Relaxed structures from a DFT study of the reaction N-SiH2Me* + NH3 → N-SiHMe(NH2)* + H2 (co-reactant's ligand exchange; following N-H* + SiH3Me → N-SiH2Me* + H2; the grafted Si is bonded to one NH of the surface) on β-Si3N4(0001) with 6.0 NH2 and 6.0 NH per nm²

They can include metastable forms, forms that only their symmetry keeps from distorting, and reference structures, such as a clean host or a free molecule. Many lattices were held, and may come from another functional. Learned potentials proposed many of the starting structures, and made any amorphous part.

A slab (1 C, 52 H, 70 N and 46 Si atoms), relaxed in r2SCAN+rVV10 with the first 60 atoms held:
169
Lattice="13.1581 0 0 -6.5791 11.3953 0 0 0 27.5" pbc="T T F"
H 10.907 0.976 6
H 6.859 1.361 6
H 1.971 1.461 6
H 4.328 4.775 6
H 0.28 5.159 6
H 8.55 5.26 6
H -2.251 8.573 6
H 6.859 8.958 6
H 1.971 9.058 6
H 4.546 1.866 6.36
H -0.657 2.727 6.36
H 9.268 3.005 6.359
H -2.033 5.664 6.36
H 5.922 6.525 6.36
H 2.69 6.803 6.359
H 4.546 9.463 6.36
H -0.657 10.323 6.36
H -3.89 10.602 6.359
N 8.772 0 7.197
Si 10.487 0.212 7.197
Si 7.731 1.378 7.197
Si 1.52 2.207 7.197
N -0.203 2.392 7.197
N 4.609 2.426 7.197
N 8.752 2.779 7.197
N 2.193 3.798 7.197
Si 3.908 4.011 7.197
Si 1.152 5.177 7.197
Si 8.099 6.006 7.197
N -1.97 6.225 7.197
N 6.376 6.19 7.197
N 2.173 6.577 7.197
N -4.386 7.597 7.197
Si -2.672 7.809 7.197
Si 7.731 8.975 7.197
Si 1.52 9.804 7.197
N -0.203 9.989 7.197
N 4.609 10.023 7.197
N -4.406 10.375 7.197
N 4.386 0 8.649
N 10.985 1.02 8.649
N 1.97 1.372 8.649
N 6.782 1.406 8.649
Si 5.059 1.591 8.649
Si -1.152 2.42 8.649
Si 9.251 3.586 8.649
N -2.193 3.798 8.649
N 4.406 4.818 8.649
N 0.203 5.205 8.649
N 8.549 5.171 8.649
Si -1.52 5.39 8.649
Si 5.427 6.218 8.649
Si 2.672 7.384 8.649
N 4.386 7.597 8.649
N -2.173 8.617 8.649
N 1.97 8.969 8.649
N 6.782 9.003 8.649
Si 5.059 9.188 8.649
Si -1.152 10.017 8.649
Si -3.908 11.183 8.649
Si 10.492 0.201 10.103
Si 7.737 1.385 10.102
Si 1.504 2.207 10.103
N -0.221 2.393 10.096
N 4.616 2.413 10.095
N 8.76 2.79 10.094
N 2.192 3.798 10.131
Si 3.913 3.997 10.101
Si 1.159 5.189 10.101
Si 8.087 6.012 10.099
N -1.961 6.212 10.095
N 6.361 6.189 10.093
N 2.183 6.589 10.093
N -4.385 7.6 10.126
Si -2.664 7.799 10.102
Si 7.739 8.989 10.101
Si 1.505 9.802 10.104
N -0.219 9.989 10.093
N 4.618 10.01 10.095
N -4.401 10.392 10.094
N 2.194 11.392 10.125
Si 9.244 3.608 11.547
N 4.382 0.004 11.641
N 10.989 1.001 11.559
N 1.947 1.376 11.558
N 6.795 1.419 11.553
Si 5.079 1.588 11.557
Si -1.166 2.406 11.559
N 4.412 4.798 11.556
N 0.218 5.223 11.557
N 8.54 5.185 11.551
Si -1.504 5.388 11.557
Si 5.418 6.203 11.554
Si 2.672 7.4 11.552
N 4.39 7.595 11.645
N -2.168 8.601 11.554
N 1.946 8.967 11.562
N 6.796 9.014 11.555
Si 5.077 9.182 11.553
Si -1.166 10.01 11.554
Si -3.914 11.2 11.556
N -2.194 3.8 11.653
N -0.158 2.431 12.943
N 4.58 2.452 12.945
N 8.719 2.745 12.926
N 6.423 6.214 12.936
N -2.014 6.256 12.937
N 2.203 6.51 12.941
N -0.165 10.031 12.932
N 4.567 10.049 12.933
N -4.405 10.322 12.937
Si 10.468 0.217 13.024
Si 7.714 1.363 13.026
Si 1.538 2.208 13.022
Si 3.905 4.017 13.019
Si 1.151 5.159 13.016
Si 8.118 6.011 13.013
Si -2.678 7.83 13.021
Si 7.723 8.96 13.02
Si 1.528 9.819 13.02
N 8.768 0.008 13.142
N 2.198 3.796 13.179
N -4.383 7.598 13.179
H 4.179 1.819 13.639
H -0.479 3.137 13.608
H -2.407 5.621 13.632
H 3.001 6.386 13.572
H 6.086 6.895 13.618
H 4.203 9.423 13.65
H -3.645 10.274 13.618
H -0.513 10.695 13.624
H 9.359 2.9 13.695
H 1.941 7.941 14.221
N 2.097 1.372 14.425
N 4.329 4.939 14.42
N 0.147 5.102 14.424
N 8.653 5.175 14.438
N -2.246 8.731 14.426
N 2.001 8.944 14.426
N 6.72 8.889 14.426
H 1.789 0.416 14.546
N 10.99 0.925 14.513
N 6.78 1.27 14.462
H 11.93 1.308 14.482
H 8.188 4.301 14.647
H 5.306 5.151 14.566
H -0.498 5.87 14.558
H -1.271 8.937 14.595
H 6.078 9.656 14.582
H 6.108 1.982 14.703
H 10.373 1.586 14.966
H 7.258 0.864 15.261
H 2.009 1.894 15.288
H 3.879 4.643 15.276
H 0.651 4.897 15.278
H 8.661 5.769 15.259
H -2.712 8.449 15.278
H 7.216 8.66 15.278
H 3.198 11.126 15.996
Si 1.705 9.28 16.081
H 0.25 9.357 16.437
N 2.326 10.845 16.437
H 5.915 11.344 16.601
H 1.913 6.915 16.759
H 3.48 7.733 16.858
C 2.409 7.848 17.052
H 6.422 11.131 17.106
H 2.279 11.184 17.387
H 2.266 7.973 18.129

A slab (1 C, 52 H, 70 N and 46 Si atoms), relaxed in r2SCAN+rVV10 with the first 60 atoms held:
169
Lattice="13.1581 0 0 -6.5791 11.3953 0 0 0 27.5" pbc="T T F"
H 10.907 0.976 6
H 6.859 1.361 6
H 1.971 1.461 6
H 4.328 4.775 6
H 0.28 5.159 6
H 8.55 5.26 6
H -2.251 8.573 6
H 6.859 8.958 6
H 1.971 9.058 6
H 4.546 1.866 6.36
H -0.657 2.727 6.36
H 9.268 3.005 6.359
H -2.033 5.664 6.36
H 5.922 6.525 6.36
H 2.69 6.803 6.359
H 4.546 9.463 6.36
H -0.657 10.323 6.36
H -3.89 10.602 6.359
N 8.772 0 7.197
Si 10.487 0.212 7.197
Si 7.731 1.378 7.197
Si 1.52 2.207 7.197
N -0.203 2.392 7.197
N 4.609 2.426 7.197
N 8.752 2.779 7.197
N 2.193 3.798 7.197
Si 3.908 4.011 7.197
Si 1.152 5.177 7.197
Si 8.099 6.006 7.197
N -1.97 6.225 7.197
N 6.376 6.19 7.197
N 2.173 6.577 7.197
N -4.386 7.597 7.197
Si -2.672 7.809 7.197
Si 7.731 8.975 7.197
Si 1.52 9.804 7.197
N -0.203 9.989 7.197
N 4.609 10.023 7.197
N -4.406 10.375 7.197
N 4.386 0 8.649
N 10.985 1.02 8.649
N 1.97 1.372 8.649
N 6.782 1.406 8.649
Si 5.059 1.591 8.649
Si -1.152 2.42 8.649
Si 9.251 3.586 8.649
N -2.193 3.798 8.649
N 4.406 4.818 8.649
N 0.203 5.205 8.649
N 8.549 5.171 8.649
Si -1.52 5.39 8.649
Si 5.427 6.218 8.649
Si 2.672 7.384 8.649
N 4.386 7.597 8.649
N -2.173 8.617 8.649
N 1.97 8.969 8.649
N 6.782 9.003 8.649
Si 5.059 9.188 8.649
Si -1.152 10.017 8.649
Si -3.908 11.183 8.649
N 8.771 -0.001 10.136
Si 10.493 0.199 10.102
Si 7.738 1.391 10.102
Si 1.506 2.21 10.1
N -0.218 2.389 10.091
N 4.618 2.412 10.097
N 8.757 2.793 10.093
N 2.195 3.799 10.131
Si 3.916 3.999 10.102
Si 1.161 5.19 10.1
Si 8.086 6.009 10.101
N -1.962 6.214 10.089
N 6.36 6.19 10.094
N 2.185 6.59 10.095
N -4.387 7.598 10.125
Si -2.666 7.799 10.107
Si 7.739 8.987 10.103
Si 1.503 9.804 10.101
N -0.221 9.988 10.095
N 4.62 10.009 10.097
N -4.4 10.392 10.099
Si -1.173 2.411 11.545
Si -1.506 5.382 11.544
N 10.992 0.999 11.556
N 1.952 1.382 11.559
N 6.796 1.422 11.559
Si 5.078 1.583 11.557
Si 9.242 3.608 11.553
N 10.96 3.797 11.628
N 4.415 4.8 11.558
N 0.217 5.221 11.552
N 8.529 5.179 11.554
Si 5.425 6.206 11.559
Si 2.676 7.403 11.552
N -2.174 8.595 11.563
N 1.955 8.974 11.555
N 6.802 9.025 11.562
Si 5.082 9.187 11.559
Si -1.17 9.996 11.555
Si -3.911 11.202 11.557
N 4.385 0 11.65
N 4.394 7.598 11.651
N -0.17 2.447 12.923
N 4.558 2.45 12.939
N 8.756 2.728 12.933
N -2.012 6.233 12.921
N 6.431 6.22 12.94
N 2.194 6.517 12.937
N -0.149 10.032 12.918
N 4.562 10.052 12.94
N -4.41 10.34 12.949
Si 10.481 0.234 13.025
Si 7.729 1.367 13.019
Si 1.519 2.227 13.005
Si 3.897 4.024 13.018
Si 1.14 5.168 13.016
Si 8.131 6.017 13.023
Si 7.734 8.963 13.026
Si 1.536 9.815 13.013
Si -2.662 7.805 13.051
N 8.776 0.003 13.197
N 2.192 3.804 13.181
N -4.376 7.609 13.167
H 4.184 1.819 13.644
H 9.508 2.693 13.622
H -0.508 3.132 13.6
H -2.403 5.604 13.622
H 2.979 6.414 13.585
H 6.094 6.9 13.621
H 4.183 9.415 13.638
H -3.731 10.433 13.701
H -0.536 10.605 13.664
H 1.845 7.935 14.304
N 10.925 1.145 14.422
N 6.743 1.346 14.448
N 4.339 4.929 14.423
N 0.147 5.109 14.428
N 8.698 5.196 14.424
N 1.997 8.938 14.421
N 6.738 8.895 14.436
N 1.98 1.393 14.462
H 11.903 1.38 14.523
H 5.319 5.149 14.545
N -2.079 8.433 14.529
H -1.07 8.55 14.519
H 1.551 0.477 14.555
H 6.152 2.162 14.567
H 8.389 4.255 14.618
H -0.533 5.846 14.562
H 6.08 9.647 14.592
H -2.456 9.27 14.972
H 10.539 0.784 15.285
H 7.295 1.183 15.284
H 1.745 1.958 15.272
H 3.919 4.604 15.284
H 0.653 4.919 15.283
H 8.801 5.757 15.258
H 7.233 8.65 15.284
H 5.155 0.161 15.491
H 3.563 0.511 15.554
N -2.326 11.201 15.811
Si 2.106 9.501 16.033
H 3.383 10.242 16.267
H 1.021 10.471 16.377
H -2.287 11.144 16.823
H 2.833 7.337 16.968
H 1.072 7.515 17.073
C 2.024 8.042 17.188
H 2.117 8.348 18.233

A slab (1 C, 52 H, 70 N and 46 Si atoms), relaxed in r2SCAN+rVV10 with the first 60 atoms held:
169
Lattice="13.1581 0 0 -6.5791 11.3953 0 0 0 27.5" pbc="T T F"
H 10.907 0.976 6
H 6.859 1.361 6
H 1.971 1.461 6
H 4.328 4.775 6
H 0.28 5.159 6
H 8.55 5.26 6
H -2.251 8.573 6
H 6.859 8.958 6
H 1.971 9.058 6
H 4.546 1.866 6.36
H -0.657 2.727 6.36
H 9.268 3.005 6.359
H -2.033 5.664 6.36
H 5.922 6.525 6.36
H 2.69 6.803 6.359
H 4.546 9.463 6.36
H -0.657 10.323 6.36
H -3.89 10.602 6.359
N 8.772 0 7.197
Si 10.487 0.212 7.197
Si 7.731 1.378 7.197
Si 1.52 2.207 7.197
N -0.203 2.392 7.197
N 4.609 2.426 7.197
N 8.752 2.779 7.197
N 2.193 3.798 7.197
Si 3.908 4.011 7.197
Si 1.152 5.177 7.197
Si 8.099 6.006 7.197
N -1.97 6.225 7.197
N 6.376 6.19 7.197
N 2.173 6.577 7.197
N -4.386 7.597 7.197
Si -2.672 7.809 7.197
Si 7.731 8.975 7.197
Si 1.52 9.804 7.197
N -0.203 9.989 7.197
N 4.609 10.023 7.197
N -4.406 10.375 7.197
N 4.386 0 8.649
N 10.985 1.02 8.649
N 1.97 1.372 8.649
N 6.782 1.406 8.649
Si 5.059 1.591 8.649
Si -1.152 2.42 8.649
Si 9.251 3.586 8.649
N -2.193 3.798 8.649
N 4.406 4.818 8.649
N 0.203 5.205 8.649
N 8.549 5.171 8.649
Si -1.52 5.39 8.649
Si 5.427 6.218 8.649
Si 2.672 7.384 8.649
N 4.386 7.597 8.649
N -2.173 8.617 8.649
N 1.97 8.969 8.649
N 6.782 9.003 8.649
Si 5.059 9.188 8.649
Si -1.152 10.017 8.649
Si -3.908 11.183 8.649
Si 10.493 0.201 10.102
Si 7.738 1.39 10.103
Si 1.505 2.207 10.101
N -0.219 2.392 10.094
N 4.618 2.413 10.096
N 8.76 2.792 10.095
N 2.193 3.798 10.133
Si 3.915 3.998 10.102
Si 1.159 5.188 10.101
Si 8.086 6.007 10.102
N -1.962 6.212 10.094
N 6.36 6.19 10.095
N 2.182 6.589 10.093
N -4.386 7.598 10.129
Si -2.665 7.798 10.101
Si 7.738 8.987 10.102
Si 1.505 9.804 10.101
N -0.219 9.99 10.093
N 4.616 10.01 10.094
N -4.4 10.389 10.093
N 2.193 11.394 10.135
N 4.385 0.001 11.644
N 10.99 1.002 11.556
N 1.95 1.374 11.555
N 6.796 1.419 11.558
Si 5.078 1.586 11.557
Si -1.165 2.409 11.555
Si 9.243 3.601 11.558
N 10.963 3.798 11.647
N 4.414 4.801 11.557
N 0.215 5.221 11.556
N 8.531 5.175 11.556
Si -1.506 5.385 11.556
Si 5.42 6.207 11.558
Si 2.671 7.399 11.552
N 4.388 7.598 11.648
N -2.167 8.601 11.553
N 1.947 8.969 11.556
N 6.794 9.02 11.557
Si 5.076 9.186 11.555
Si -1.164 10.007 11.553
Si -3.912 11.197 11.554
N -0.156 2.429 12.934
N 4.564 2.449 12.939
N 8.749 2.727 12.94
N 6.424 6.222 12.94
N -2.013 6.252 12.938
N 2.195 6.507 12.936
N -0.16 10.024 12.932
N 4.556 10.052 12.935
N -4.399 10.32 12.938
Si 10.475 0.234 13.022
Si 7.72 1.365 13.027
Si 1.537 2.209 13.015
Si 3.902 4.02 13.017
Si 1.146 5.154 13.016
Si 8.12 6.011 13.02
Si -2.68 7.825 13.014
Si 7.721 8.959 13.023
Si 1.531 9.812 13.015
N 8.771 0 13.195
N 2.197 3.795 13.183
N -4.382 7.6 13.169
H 4.155 1.815 13.626
H 9.506 2.68 13.625
H -0.494 3.11 13.615
H -2.442 5.621 13.618
H 2.985 6.4 13.578
H 6.096 6.91 13.621
H 4.169 9.412 13.626
H -3.624 10.255 13.599
H -0.503 10.695 13.621
H 1.856 7.92 14.269
N 10.916 1.153 14.414
N 6.719 1.287 14.429
N 2.085 1.362 14.422
N 4.338 4.933 14.421
N 0.147 5.096 14.424
N 8.688 5.19 14.429
N -2.238 8.72 14.431
N 2.006 8.921 14.408
N 6.727 8.888 14.433
H 1.756 0.408 14.509
H 11.897 1.368 14.531
H 5.319 5.149 14.543
H -0.531 5.837 14.543
H 6.052 9.635 14.541
H 6.063 2.038 14.592
H 8.38 4.239 14.58
H -1.25 8.889 14.574
H 10.504 0.814 15.274
H 7.187 0.998 15.279
H 1.965 1.877 15.285
H 3.922 4.597 15.28
H 0.647 4.907 15.283
H 8.63 5.74 15.277
H -2.678 8.359 15.27
H 7.273 8.773 15.283
Si 2.293 9.413 16.018
H -3.664 10.186 15.989
H 3.544 10.221 16.132
H 1.208 10.287 16.563
H 3.292 7.27 16.689
N -4.284 9.847 16.721
H -5.01 10.547 16.833
H 1.557 7.286 17.047
C 2.471 7.886 17.072
H -3.745 9.858 17.581
H 2.688 8.133 18.114

A slab (1 C, 52 H, 70 N and 46 Si atoms), relaxed in r2SCAN+rVV10 with the first 60 atoms held:
169
Lattice="13.1581 0 0 -6.5791 11.3953 0 0 0 27.5" pbc="T T F"
H 10.907 0.976 6
H 6.859 1.361 6
H 1.971 1.461 6
H 4.328 4.775 6
H 0.28 5.159 6
H 8.55 5.26 6
H -2.251 8.573 6
H 6.859 8.958 6
H 1.971 9.058 6
H 4.546 1.866 6.36
H -0.657 2.727 6.36
H 9.268 3.005 6.359
H -2.033 5.664 6.36
H 5.922 6.525 6.36
H 2.69 6.803 6.359
H 4.546 9.463 6.36
H -0.657 10.323 6.36
H -3.89 10.602 6.359
N 8.772 0 7.197
Si 10.487 0.212 7.197
Si 7.731 1.378 7.197
Si 1.52 2.207 7.197
N -0.203 2.392 7.197
N 4.609 2.426 7.197
N 8.752 2.779 7.197
N 2.193 3.798 7.197
Si 3.908 4.011 7.197
Si 1.152 5.177 7.197
Si 8.099 6.006 7.197
N -1.97 6.225 7.197
N 6.376 6.19 7.197
N 2.173 6.577 7.197
N -4.386 7.597 7.197
Si -2.672 7.809 7.197
Si 7.731 8.975 7.197
Si 1.52 9.804 7.197
N -0.203 9.989 7.197
N 4.609 10.023 7.197
N -4.406 10.375 7.197
N 4.386 0 8.649
N 10.985 1.02 8.649
N 1.97 1.372 8.649
N 6.782 1.406 8.649
Si 5.059 1.591 8.649
Si -1.152 2.42 8.649
Si 9.251 3.586 8.649
N -2.193 3.798 8.649
N 4.406 4.818 8.649
N 0.203 5.205 8.649
N 8.549 5.171 8.649
Si -1.52 5.39 8.649
Si 5.427 6.218 8.649
Si 2.672 7.384 8.649
N 4.386 7.597 8.649
N -2.173 8.617 8.649
N 1.97 8.969 8.649
N 6.782 9.003 8.649
Si 5.059 9.188 8.649
Si -1.152 10.017 8.649
Si -3.908 11.183 8.649
Si 10.492 0.2 10.103
Si 7.74 1.39 10.101
Si 1.503 2.207 10.102
N -0.221 2.392 10.095
N 4.616 2.414 10.09
N 8.762 2.792 10.094
N 2.192 3.798 10.132
Si 3.913 3.998 10.099
Si 1.159 5.19 10.103
Si 8.086 6.006 10.102
N -1.962 6.211 10.095
N 6.36 6.19 10.096
N 2.184 6.59 10.096
N -4.387 7.597 10.133
Si -2.665 7.797 10.102
Si 7.737 8.987 10.101
Si 1.505 9.802 10.105
N -0.218 9.986 10.092
N 4.618 10.009 10.097
N -4.402 10.389 10.092
N 2.193 11.393 10.132
N 6.796 1.425 11.55
Si 5.079 1.58 11.545
Si -1.165 10.005 11.55
Si -3.909 11.201 11.548
N 10.99 0.999 11.559
N 1.945 1.373 11.555
Si -1.166 2.406 11.557
Si 9.246 3.601 11.557
N -2.193 3.799 11.646
N 4.413 4.799 11.557
N 0.218 5.226 11.56
N 8.529 5.175 11.558
Si -1.504 5.385 11.557
Si 5.417 6.206 11.556
Si 2.669 7.401 11.557
N -2.166 8.597 11.556
N 1.943 8.968 11.565
N 6.795 9.02 11.56
Si 5.073 9.187 11.56
N -2.194 11.394 11.627
N 4.388 7.597 11.652
N -0.16 2.425 12.938
N 4.547 2.432 12.92
N 8.753 2.726 12.936
N -2.02 6.248 12.938
N 6.422 6.221 12.941
N 2.203 6.506 12.941
N -0.169 10.036 12.929
N 4.554 10.048 12.943
N -4.386 10.321 12.931
Si 10.467 0.23 13.025
Si 7.716 1.368 13.021
Si 1.532 2.205 13.019
Si 3.894 4.001 13.002
Si 1.147 5.158 13.022
Si 8.12 6.008 13.022
Si -2.677 7.823 13.021
Si 7.737 8.967 13.011
Si 1.521 9.811 13.03
N 8.763 0.003 13.18
N 2.192 3.794 13.181
N -4.385 7.599 13.185
H 4.139 1.797 13.607
H 9.509 2.672 13.621
H -0.5 3.103 13.622
H -2.436 5.615 13.622
H 2.977 6.428 13.602
H 6.076 6.881 13.636
H 4.166 9.418 13.645
H -3.62 10.265 13.605
H -0.508 10.719 13.609
N 10.907 1.133 14.427
N 6.706 1.309 14.409
N 2.094 1.37 14.424
N 4.387 4.844 14.441
N 0.147 5.102 14.428
N 8.678 5.174 14.426
H 1.922 7.955 14.356
N -2.232 8.726 14.425
N 1.987 8.966 14.447
N 6.748 8.963 14.441
H 1.802 0.408 14.534
H 5.39 4.989 14.506
H -0.516 5.856 14.55
H -1.252 8.949 14.542
H 6.127 9.762 14.52
H 11.888 1.347 14.551
H 6.043 2.053 14.565
H 8.387 4.214 14.554
H 10.492 0.787 15.284
H 7.134 0.973 15.261
H 1.989 1.889 15.287
H 4.053 4.363 15.27
H 0.651 4.918 15.287
H 8.626 5.701 15.287
H -2.64 8.39 15.288
H 7.314 8.877 15.28
H 4.289 6.609 15.64
H 5.184 7.964 15.566
N 4.402 7.532 16.058
Si 2.071 9.558 16.057
H 1.132 10.718 16.19
H 3.394 10.132 16.429
H 4.689 7.401 17.022
H 1.987 7.327 17.119
H 0.399 8.122 17.159
C 1.476 8.278 17.277
H 1.656 8.597 18.308

A slab (1 C, 52 H, 70 N and 46 Si atoms), relaxed in r2SCAN+rVV10 with the first 60 atoms held:
169
Lattice="13.1581 0 0 -6.5791 11.3953 0 0 0 27.5" pbc="T T F"
H 10.907 0.976 6
H 6.859 1.361 6
H 1.971 1.461 6
H 4.328 4.775 6
H 0.28 5.159 6
H 8.55 5.26 6
H -2.251 8.573 6
H 6.859 8.958 6
H 1.971 9.058 6
H 4.546 1.866 6.36
H -0.657 2.727 6.36
H 9.268 3.005 6.359
H -2.033 5.664 6.36
H 5.922 6.525 6.36
H 2.69 6.803 6.359
H 4.546 9.463 6.36
H -0.657 10.323 6.36
H -3.89 10.602 6.359
N 8.772 0 7.197
Si 10.487 0.212 7.197
Si 7.731 1.378 7.197
Si 1.52 2.207 7.197
N -0.203 2.392 7.197
N 4.609 2.426 7.197
N 8.752 2.779 7.197
N 2.193 3.798 7.197
Si 3.908 4.011 7.197
Si 1.152 5.177 7.197
Si 8.099 6.006 7.197
N -1.97 6.225 7.197
N 6.376 6.19 7.197
N 2.173 6.577 7.197
N -4.386 7.597 7.197
Si -2.672 7.809 7.197
Si 7.731 8.975 7.197
Si 1.52 9.804 7.197
N -0.203 9.989 7.197
N 4.609 10.023 7.197
N -4.406 10.375 7.197
N 4.386 0 8.649
N 10.985 1.02 8.649
N 1.97 1.372 8.649
N 6.782 1.406 8.649
Si 5.059 1.591 8.649
Si -1.152 2.42 8.649
Si 9.251 3.586 8.649
N -2.193 3.798 8.649
N 4.406 4.818 8.649
N 0.203 5.205 8.649
N 8.549 5.171 8.649
Si -1.52 5.39 8.649
Si 5.427 6.218 8.649
Si 2.672 7.384 8.649
N 4.386 7.597 8.649
N -2.173 8.617 8.649
N 1.97 8.969 8.649
N 6.782 9.003 8.649
Si 5.059 9.188 8.649
Si -1.152 10.017 8.649
Si -3.908 11.183 8.649
Si 10.493 0.201 10.102
Si 7.737 1.39 10.104
Si 1.506 2.207 10.103
N -0.219 2.392 10.094
N 4.619 2.413 10.096
N 8.76 2.791 10.094
N 2.193 3.798 10.13
Si 3.914 3.997 10.102
Si 1.159 5.188 10.101
Si 8.086 6.007 10.102
N -1.963 6.212 10.094
N 6.361 6.19 10.094
N 2.182 6.59 10.094
N -4.385 7.597 10.132
Si -2.665 7.798 10.102
Si 7.739 8.987 10.101
Si 1.504 9.804 10.101
N -0.219 9.988 10.093
N 4.618 10.01 10.094
N -4.399 10.389 10.094
N 2.193 11.394 10.136
N 4.384 0.001 11.643
N 10.992 1.001 11.556
N 1.949 1.374 11.556
N 6.797 1.42 11.559
Si 5.077 1.587 11.559
Si -1.163 2.409 11.554
Si 9.244 3.6 11.557
N -2.194 3.798 11.647
N 4.413 4.801 11.555
N 0.213 5.223 11.555
N 8.531 5.174 11.556
Si -1.508 5.386 11.555
Si 5.419 6.205 11.556
Si 2.672 7.401 11.551
N 4.389 7.598 11.647
N -2.166 8.599 11.556
N 1.948 8.97 11.557
N 6.796 9.017 11.556
Si 5.078 9.184 11.553
Si -1.165 10.007 11.554
Si -3.912 11.199 11.555
N -0.155 2.434 12.933
N 4.563 2.45 12.941
N 8.754 2.723 12.938
N -2.018 6.248 12.939
N 6.422 6.218 12.939
N 2.197 6.512 12.937
N -0.16 10.028 12.932
N 4.559 10.051 12.933
N -4.399 10.318 12.936
Si 10.476 0.231 13.02
Si 7.72 1.365 13.028
Si 1.541 2.206 13.023
Si 3.899 4.02 13.016
Si 1.149 5.157 13.01
Si 8.117 6.006 13.02
Si -2.68 7.824 13.02
Si 7.726 8.96 13.019
Si 1.53 9.812 13.016
N 8.773 -0.001 13.196
N 2.194 3.799 13.167
N -4.385 7.596 13.184
H 4.137 1.821 13.625
H 9.51 2.679 13.623
H -0.492 3.125 13.603
H -2.446 5.616 13.618
H 2.986 6.402 13.579
H 6.084 6.901 13.619
H 4.181 9.411 13.629
H -3.638 10.27 13.616
H -0.499 10.708 13.615
H 1.847 7.926 14.29
N 10.934 1.143 14.414
N 6.722 1.288 14.429
N 2.099 1.383 14.429
N 4.326 4.928 14.427
N 0.163 5.121 14.438
N 8.679 5.172 14.425
N -2.235 8.724 14.424
N 1.998 8.927 14.417
N 6.719 8.895 14.425
H 1.817 0.416 14.524
H 11.922 1.346 14.498
H -0.504 5.88 14.523
H 6.046 2.02 14.589
H 8.365 4.22 14.558
H 5.308 5.127 14.563
H -1.256 8.942 14.558
H 6.068 9.657 14.565
H 10.552 0.785 15.28
H 7.178 0.986 15.279
H 1.926 1.899 15.289
H 3.903 4.567 15.274
H 0.732 5.049 15.275
H 8.611 5.707 15.282
H -2.671 8.416 15.283
H 7.217 8.681 15.28
H -0.223 3.225 15.928
Si 2.31 9.448 16.014
H 3.653 10.095 16.134
H 1.337 10.48 16.483
H -0.134 1.809 16.729
N 0.245 2.751 16.699
H 2.977 7.212 16.801
H 1.265 7.511 17.146
C 2.261 7.966 17.145
H -0.07 3.208 17.549
H 2.514 8.23 18.174
